Calculated properties

At the r²SCAN+rVV10, against HSE06's band edges level, a Sb_Te center in K2MgTe2 (space group #72) shows a defect's donor level, below the conduction-band bottom of 2.86 eV, a dopant's acceptor level above the valence-band top of 1.58 eV and a defect's deepest level, from the nearer band edge of 1.58 eV.

According to r²SCAN+rVV10, against HSE06's band edges, interstitial H in NaLaTe2 (space group R-3m) has a defect's donor level, below the conduction-band bottom of 1.12 eV, an interstitial hydrogen's acceptor level above the valence-band top of 0.89 eV and a defect's deepest level, from the nearer band edge of 0.89 eV.

At the r²SCAN+rVV10, against HSE06's band edges level, a Na_Cd center in TlCdCl3 (space group #62) shows a defect's donor level, below the conduction-band bottom of 4.01 eV, a defect's acceptor level, above the valence-band top of 0.62 eV and a defect's deepest level, from the nearer band edge of 0.62 eV.

According to r²SCAN+rVV10, against HSE06's band edges, a H_i center in delafossite CuInO2 has a defect's donor level, below the conduction-band bottom of 0.85 eV, an interstitial hydrogen's acceptor level above the valence-band top of 1.73 eV and a defect's deepest level, from the nearer band edge of 0.85 eV.

According to r²SCAN, against HSE06's band edges, a H_i center in delafossite CuRhO2 (space group #166) has a defect's donor level, below the conduction-band bottom of 1.77 eV and a defect's deepest level, from the nearer band edge of 0.49 eV.

At the r²SCAN, against HSE06's band edges level, a P_S center in ZnHfS3 (space group #62) shows a defect's donor level, below the conduction-band bottom of 1.70 eV, a dopant's acceptor level above the valence-band top of 0.96 eV and a defect's deepest level, from the nearer band edge of 0.96 eV.

According to r²SCAN+rVV10, against HSE06's band edges, interstitial H in Ba2InSbTe5 (space group Cmc21) has a defect's donor level, below the conduction-band bottom of 0.46 eV, a defect's acceptor level, above the valence-band top of 0.72 eV and a defect's deepest level, from the nearer band edge of 0.46 eV.

At the r²SCAN+rVV10, against HSE06's band edges level, a P_S center in LiYS2 (space group #166) shows a defect's donor level, below the conduction-band bottom of 2.22 eV, a defect's acceptor level, above the valence-band top of 1.12 eV and a defect's deepest level, from the nearer band edge of 1.12 eV.

At the r²SCAN, against HSE06's band edges level, a H_i center in Ba(N3)2 (space group #11) shows a defect's donor level, below the conduction-band bottom of 2.94 eV, a defect's acceptor level, above the valence-band top of 4.28 eV and a defect's deepest level, from the nearer band edge of 2.15 eV.

At the r²SCAN, against HSE06's band edges level, a Be_B center in BiBO3 (space group #14) shows a defect's donor level, below the conduction-band bottom of 4.43 eV, a dopant's acceptor level above the valence-band top of 0.40 eV and a defect's deepest level, from the nearer band edge of 0.40 eV.

At the r²SCAN, against HSE06's band edges level, a H_i center in Ca5Sb3F (space group #62) shows a defect's donor level, below the conduction-band bottom of 0.97 eV, a defect's acceptor level, above the valence-band top of 0.65 eV and a defect's deepest level, from the nearer band edge of 0.65 eV.

According to r²SCAN, against HSE06's band edges, a H_i center in SrS2 (space group #15) has a defect's donor level, below the conduction-band bottom of 1.26 eV, an interstitial hydrogen's acceptor level above the valence-band top of 1.24 eV and a defect's deepest level, from the nearer band edge of 1.24 eV.

At the r²SCAN, against HSE06's band edges level, a H_i center in KNbO2 (space group #194) shows a defect's donor level, below the conduction-band bottom of 0.64 eV, an interstitial hydrogen's acceptor level above the valence-band top of 1.20 eV and a defect's deepest level, from the nearer band edge of 0.64 eV.

At the r²SCAN+rVV10, against HSE06's band edges level, a H_i center in monoclinic As2Se3 (space group #14) shows a defect's donor level, below the conduction-band bottom of 0.92 eV, an interstitial hydrogen's acceptor level above the valence-band top of 1.08 eV and a defect's deepest level, from the nearer band edge of 0.92 eV.

At the r²SCAN, against HSE06's band edges level, interstitial H in SrMg2Bi2 (space group P-3m1) shows a defect's donor level, below the conduction-band bottom of 0.80 eV, an interstitial hydrogen's acceptor level above the valence-band top of 0.26 eV and a defect's deepest level, from the nearer band edge of 0.26 eV.

At the r²SCAN, against HSE06's band edges level, interstitial H in Ba2ScAlPo5 (space group Cmc21) shows a defect's donor level, below the conduction-band bottom of 0.55 eV, a defect's acceptor level, above the valence-band top of 0.74 eV, a defect's deepest level, from the nearer band edge of 0.55 eV and a formation energy of interstitial H⁺ at the valence-band top, from H2 gas of 0.95 eV.

According to r²SCAN+rVV10, against HSE06's band edges, a P_S center in Cs2TiS3 (space group #63) has a defect's donor level, below the conduction-band bottom of 0.85 eV, a dopant's acceptor level above the valence-band top of 1.37 eV and a defect's deepest level, from the nearer band edge of 0.85 eV.

According to r²SCAN+rVV10, against HSE06's band edges, interstitial H in BaMg2Sb2 (space group Pnma) has a defect's donor level, below the conduction-band bottom of 0.84 eV, an interstitial hydrogen's acceptor level above the valence-band top of 0.45 eV and a defect's deepest level, from the nearer band edge of 0.45 eV.

According to r²SCAN, against HSE06's band edges, a H_i center in wurtzite BAs (space group #186) has a defect's donor level, below the conduction-band bottom of 1.53 eV, an interstitial hydrogen's acceptor level above the valence-band top of 0.59 eV and a defect's deepest level, from the nearer band edge of 0.59 eV.

According to r²SCAN+rVV10, against HSE06's band edges, a H_i center in Na2ThTe3 (space group #15) has a defect's donor level, below the conduction-band bottom of 0.85 eV, an interstitial hydrogen's acceptor level above the valence-band top of 1.14 eV and a defect's deepest level, from the nearer band edge of 0.85 eV.

At the r²SCAN+rVV10, against HSE06's band edges level, interstitial H in Li4CuCl5 (space group I4/m) shows a defect's donor level, below the conduction-band bottom of 2.91 eV, an interstitial hydrogen's acceptor level above the valence-band top of 1.44 eV and a defect's deepest level, from the nearer band edge of 1.44 eV.

According to r²SCAN, against HSE06's band edges, interstitial H in CuAlTe2 (space group P-4m2) has a defect's donor level, below the conduction-band bottom of 1.16 eV, an interstitial hydrogen's acceptor level above the valence-band top of 0.47 eV and a defect's deepest level, from the nearer band edge of 0.47 eV.

At the r²SCAN+rVV10, against HSE06's band edges level, Sb on Te's site in KLiTe (space group P4/nmm) shows a defect's donor level, below the conduction-band bottom of 3.02 eV, a dopant's acceptor level above the valence-band top of 1.30 eV and a defect's deepest level, from the nearer band edge of 1.30 eV.

According to r²SCAN, against HSE06's band edges, a Sb_Te center in RbGaTe2 (space group #140) has a defect's donor level, below the conduction-band bottom of 1.44 eV, a dopant's acceptor level above the valence-band top of 1.03 eV and a defect's deepest level, from the nearer band edge of 0.59 eV.

At the r²SCAN+rVV10, against HSE06's band edges level, a Sb_Te center in NaScTe2 (space group #166) shows a defect's donor level, below the conduction-band bottom of 1.31 eV, a dopant's acceptor level above the valence-band top of 0.10 eV and a defect's deepest level, from the nearer band edge of 0.10 eV.

According to r²SCAN+rVV10, against HSE06's band edges, a H_i center in As2TeSe2 (space group #14) has a defect's donor level, below the conduction-band bottom of 0.75 eV, an interstitial hydrogen's acceptor level above the valence-band top of 0.89 eV and a defect's deepest level, from the nearer band edge of 0.75 eV.

According to r²SCAN+rVV10, against HSE06's band edges, a H_i center in Ta2NbCl7 (space group #139) has a defect's donor level, below the conduction-band bottom of 1.20 eV.

At the r²SCAN+rVV10, against HSE06's band edges level, a P_S center in LaYS3 (space group #62) shows a defect's donor level, below the conduction-band bottom of 1.88 eV, a dopant's acceptor level above the valence-band top of 1.39 eV and a defect's deepest level, from the nearer band edge of 1.39 eV.

According to r²SCAN, against HSE06's band edges, a H_i center in CaCu2S2 (space group #84) has a defect's donor level, below the conduction-band bottom of 0.88 eV, an interstitial hydrogen's acceptor level above the valence-band top of 0.93 eV and a defect's deepest level, from the nearer band edge of 0.88 eV.

According to r²SCAN+rVV10, against HSE06's band edges, a H_i center in CsInS3 (space group #14) has a defect's donor level, below the conduction-band bottom of 2.03 eV, an interstitial hydrogen's acceptor level above the valence-band top of 1.19 eV and a defect's deepest level, from the nearer band edge of 1.19 eV.

According to r²SCAN, against HSE06's band edges, a N_O center in RbGaO2 (space group #122) has a defect's donor level, below the conduction-band bottom of 3.56 eV, a dopant's acceptor level above the valence-band top of 2.94 eV and a defect's deepest level, from the nearer band edge of 1.90 eV.

At the r²SCAN, against HSE06's band edges level, interstitial H in Ac2HfTe5 (space group Pnma) shows a defect's donor level, below the conduction-band bottom of 0.70 eV, a defect's acceptor level, above the valence-band top of 0.46 eV and a defect's deepest level, from the nearer band edge of 0.46 eV.